DFT results

At the r²SCAN+rVV10 level, a dangling bond of Ge3≡Ge• type near the Ge(001)/HfO2 interface (0.7 Å into the Ge from interface 2, the lower (001) face of Ge against HfO2, total charge 0, reaction: Ge-H + HF → Ge-F + H2) (remark: one path at one site in one model; an end point may not be fully relaxed; the path dips below its start; not checked against measurements) shows an energy of the initial state relative to the neutral passivated site alone and HF in the gas of -0.96 eV. According to HSE, a Ga dangling bond (backed by three N) near the interface of SiO2 on the polar faces of Al0.25Ga0.75N (0.6 Å into the Al0.25Ga0.75N from interface 1, the metal face, (0001), of Al0.25Ga0.75N against SiO2, total charge 0, reaction: among the atoms of Ga-H + HF, a step that breaks Ga-H and F-H and forms Al-F and H-H) (remark: one path at one site in one model; an end point may not be fully relaxed; the path dips below its start; not checked against measurements) has an energy of the initial state relative to the neutral passivated site alone and HF in the gas of -0.47 eV. According to r²SCAN+rVV10, a Si dangling bond (backed by three Si) near the interface of HfO2 on Si(001) (0.6 Å into the Si from interface 1, the upper (001) face of Si against HfO2, total charge 0, reaction: Si-H + HF → Si-F + H2) (remark: one path at one site in one model; not checked against measurements) has an energy of the initial state relative to the neutral passivated site alone and HF in the gas of -0.16 eV, an energy of the transition state relative to the neutral passivated site alone and HF in the gas of 1.02 eV, an energy of the final state relative to the neutral passivated site alone and HF in the gas of -0.56 eV and a reaction energy from separated reactants to separated products of -0.88 eV. According to r²SCAN, an O₂Si≡Si• centre near the SiO2/Si(111) interface (1.4 Å into the amorphous SiO2 from interface 1, total charge 0, reaction: Si-H + HF → Si-F + H2) (remark: one path at one site in one model; not checked against measurements) has an energy of the initial state relative to the neutral passivated site alone and HF in the gas of -0.12 eV, an energy of the transition state relative to the neutral passivated site alone and HF in the gas of 0.86 eV and a reaction energy from separated reactants to separated products of -1.51 eV.